{"compound": "ScGa3B3", "space_group": "R3m", "method": "PET-OMat-S (machine-learned potential)", "E_f [eV/atom]": 0.26}
{"compound": "Pt₂CoPdGe₂Si₂", "space_group": "Pm", "method": "DFT-PBEsol", "E_f [eV/atom]": -0.58}
{"compound": "InAg₇O₄", "space_group": "P2/m", "method": "PBE+D3(BJ)", "E_f [eV/atom]": -0.08}
{"compound": "Sn2GeSi5", "space_group": "Cm", "method": "DFT-PBEsol", "remark": "doubtful: it includes the strain energy of another functional's geometry", "E_f [eV/atom]": 0.12}